Simulation summary

Within DFT-PBEsol, orthorhombic ordered Ta$_{0.25}$Nb$_{0.75}$Mo [Pmmm] is found to have a shear modulus (Hill average) of 88.69 GPa, a Young's modulus (Hill average) of 236.5 GPa, a Poisson's ratio (Hill average) of 0.334, a longitudinal speed of sound in a polycrystal of 5.750 km/s, a transverse speed of sound in a polycrystal of 2.874 km/s and an elastic Debye temperature of 378.5 K.
Ba2Cu2HfSe3S2 [C2/m] was studied in MACE-MPA-0 (machine-learned potential), where its shear modulus (Hill average) equals 21.83 GPa, its Young's modulus (Hill average) equals 56.63 GPa, its highest zone-centre vibration of the computed cell equals 263.1 cm⁻¹, its energy of mixing from Ba2Cu2HfS5 and Ba2Cu2HfSe5 in the C2/m structure equals 4.236 meV/atom, its Poisson's ratio (Hill average) equals 0.297 and its longitudinal speed of sound in a polycrystal equals 3.572 km/s.
Within PET-OMat-S (machine-learned potential), monoclinic MgHg$_2$Se$_2$Te [Cm] is found to have a shear modulus (Hill average) of 14.00 GPa, a Young's modulus (Hill average) of 37.49 GPa, a Poisson's ratio (Hill average) of 0.339, a longitudinal speed of sound in a polycrystal of 3.032 km/s, a transverse speed of sound in a polycrystal of 1.496 km/s and an elastic Debye temperature of 158.4 K.
cubic Fr$_2$PdH$_6$ [Fm$\bar{3}$m] was studied in optB86b-vdW, where its shear modulus (Hill average) equals 4.86 GPa, its Young's modulus (Hill average) equals 13.09 GPa, its elastic constant C11 equals 20.54 GPa, its elastic constant C12 equals 10.91 GPa and its elastic constant C44 equals 4.90 GPa.
Al7PAs5Sb [R3m] was studied in PET-OMat-S (machine-learned potential), where its shear modulus (Hill average) equals 37.39 GPa, its Young's modulus (Hill average) equals 94.07 GPa, its elastic constant C11 equals 119.3 GPa, its elastic constant C12 equals 39.10 GPa, its elastic constant C13 equals 33.32 GPa and its elastic constant C33 equals 133.3 GPa.
HT-TiPtGe was studied in PET-OMAD-S (machine-learned potential), where its shear modulus (Hill average) equals 69.95 GPa, its Young's modulus (Hill average) equals 185.2 GPa, its Poisson's ratio (Hill average) equals 0.324, its longitudinal speed of sound in a polycrystal equals 4.847 km/s, its transverse speed of sound in a polycrystal equals 2.474 km/s and its elastic Debye temperature equals 332.5 K.
hexagonal WZrC$_2$ [P$\bar{6}$] was studied in PET-OMat-S (machine-learned potential), where its shear modulus (Hill average) equals 93.06 GPa, its Young's modulus (Hill average) equals 247.6 GPa, its elastic constant C11 equals 319.1 GPa, its elastic constant C12 equals 214.2 GPa, its elastic constant C13 equals 145.6 GPa and its elastic constant C33 equals 566.7 GPa.
CaIn2Se4 [Fd-3m] was studied in PET-OMat-S (machine-learned potential), where its shear modulus (Hill average) equals 8.10 GPa, its Young's modulus (Hill average) equals 22.97 GPa, its elastic constant C11 equals 48.43 GPa, its elastic constant C12 equals 44.98 GPa, its elastic constant C44 equals 19.50 GPa and its Poisson's ratio (Hill average) equals 0.417.
tetragonal BaPtSnSi$_2$ [I4mm] was studied in SevenNet-0 (machine-learned potential), where its shear modulus (Hill average) equals 17.56 GPa, its Young's modulus (Hill average) equals 48.12 GPa, its elastic constant C11 equals 106.2 GPa, its elastic constant C12 equals 59.84 GPa, its elastic constant C13 equals 52.48 GPa and its elastic constant C33 equals 57.57 GPa.
Within PET-OMAD-S+D3(BJ) (machine-learned potential), triclinic LiCuInAlTe$_3$S [P1] is found to have a shear modulus (Hill average) of 16.87 GPa, a Young's modulus (Hill average) of 45.17 GPa, a highest zone-centre vibration of the computed cell of 457.3 cm⁻¹, an energy of mixing from LiCuInAlTe4 and LiCuInAlS4 in the I-4 structure of 11.68 meV/atom, a Poisson's ratio (Hill average) of 0.339 and a longitudinal speed of sound in a polycrystal of 3.686 km/s.
cubic magnesium hexafluorotitanate [Fm$\bar{3}$m] was studied in PET-MAD-S 1.6 (machine-learned potential), where its shear modulus (Hill average) equals 43.67 GPa, its Young's modulus (Hill average) equals 111.1 GPa, its elastic constant C11 equals 207.6 GPa, its elastic constant C12 equals 17.89 GPa, its elastic constant C44 equals 24.43 GPa and its Poisson's ratio (Hill average) equals 0.272.
Within MACE-MPA-0 (machine-learned potential), orthorhombic AlRuGa [Cmcm] is found to have a shear modulus (Hill average) of 92.43 GPa, a Young's modulus (Hill average) of 232.4 GPa, a Poisson's ratio (Hill average) of 0.257, a longitudinal speed of sound in a polycrystal of 6.033 km/s, a transverse speed of sound in a polycrystal of 3.450 km/s and an elastic Debye temperature of 472.4 K.
Within DFT-PBEsol, monoclinic YTlS$_2$ [C2/m] is found to have a shear modulus (Hill average) of 29.39 GPa, a Young's modulus (Hill average) of 74.07 GPa, a highest zone-centre vibration of the computed cell of 265.8 cm⁻¹, a Poisson's ratio (Hill average) of 0.260, a longitudinal speed of sound in a polycrystal of 3.912 km/s and a transverse speed of sound in a polycrystal of 2.227 km/s.
In2Ga3AsSb4 [Imm2] was studied in DFT-PBEsol, where its shear modulus (Hill average) equals 26.22 GPa, its Young's modulus (Hill average) equals 66.92 GPa, its Poisson's ratio (Hill average) equals 0.276, its Vickers hardness (empirical estimate) equals 3.959 GPa, its longitudinal speed of sound in a polycrystal equals 3.889 km/s and its transverse speed of sound in a polycrystal equals 2.162 km/s.
Within DFT-PBEsol, orthorhombic WRuCu$_2$ [Ama2] is found to have a shear modulus (Hill average) of 82.45 GPa, a Young's modulus (Hill average) of 222.7 GPa, a Poisson's ratio (Hill average) of 0.351, a longitudinal speed of sound in a polycrystal of 5.218 km/s, a transverse speed of sound in a polycrystal of 2.502 km/s and an elastic Debye temperature of 356.4 K.
NaZn2AlS4 [I-42m] was studied in DFT-PBEsol, where its shear modulus (Hill average) equals 20.64 GPa, its Young's modulus (Hill average) equals 55.77 GPa, its elastic constant C11 equals 86.31 GPa, its elastic constant C12 equals 52.02 GPa and its elastic constant C13 equals 54.37 GPa.
Within PET-OMAD-S+D3(BJ) (machine-learned potential), MgHgZn2S4 [P-4m2] is found to have a shear modulus (Hill average) of 22.22 GPa, a Young's modulus (Hill average) of 60.39 GPa, an elastic constant C11 of 109.0 GPa, an elastic constant C12 of 40.77 GPa, an elastic constant C13 of 62.63 GPa and an elastic constant C33 of 90.74 GPa.
Within MACE-MPA-0 (machine-learned potential), orthorhombic zinc metasilicate [Amm2] is found to have a shear modulus (Hill average) of 43.72 GPa, a Young's modulus (Hill average) of 114.5 GPa, a Poisson's ratio (Hill average) of 0.309, a longitudinal speed of sound in a polycrystal of 6.746 km/s, a transverse speed of sound in a polycrystal of 3.548 km/s and an elastic Debye temperature of 495.7 K.
Within PET-OMat-S (machine-learned potential), tetragonal Sc$_2$RuPt [P4/mmm] is found to have a shear modulus (Hill average) of 59.04 GPa, a Young's modulus (Hill average) of 155.1 GPa, an elastic constant C11 of 222.0 GPa, an elastic constant C12 of 99.41 GPa, an elastic constant C13 of 93.73 GPa and an elastic constant C33 of 227.3 GPa.
Within MACE-MPA-0 (machine-learned potential), La2GaSe [R-3m] is found to have a shear modulus (Hill average) of 21.92 GPa, a Young's modulus (Hill average) of 58.01 GPa, an elastic constant C11 of 76.90 GPa, an elastic constant C12 of 35.65 GPa, an elastic constant C13 of 46.00 GPa and an elastic constant C33 of 86.67 GPa.
Within Stillinger-Weber (force field), trigonal ordered HgS$_{0.25}$Se$_{0.75}$ [P3m1] is found to have a shear modulus (Hill average) of 20.01 GPa, a Young's modulus (Hill average) of 53.59 GPa, an elastic constant C11 of 83.87 GPa, an elastic constant C12 of 43.57 GPa, an elastic constant C13 of 39.21 GPa and an elastic constant C33 of 87.54 GPa.
tetragonal Ni$_2$AuIn [P4/mmm] was studied in DFT-PBEsol, where its shear modulus (Hill average) equals 68.27 GPa, its Young's modulus (Hill average) equals 180.7 GPa, its Drude plasma energy (mean over directions) equals 3.558 eV, its Drude plasma energy (in the basal plane) equals 3.183 eV, its Drude plasma energy (along c) equals 4.210 eV and its resistivity times mean free path, ρλ (mean over directions) equals 21.32 10⁻¹⁶ Ω m².
Within MACE-MPA-0 (machine-learned potential), LaCu2Zn2B [P4/mmm] is found to have a shear modulus (Hill average) of 35.98 GPa, a Young's modulus (Hill average) of 94.06 GPa, an elastic constant C11 of 162.3 GPa, an elastic constant C12 of 33.42 GPa, an elastic constant C13 of 51.23 GPa and an elastic constant C33 of 134.6 GPa.
rhombohedral Mg$_7$Se$_3$Te$_4$ [R3m] was studied in PET-MAD-S 1.6 (machine-learned potential), where its shear modulus (Hill average) equals 14.87 GPa, its Young's modulus (Hill average) equals 39.69 GPa, its elastic constant C11 equals 64.22 GPa, its elastic constant C12 equals 29.07 GPa, its elastic constant C13 equals 25.74 GPa and its elastic constant C33 equals 69.57 GPa.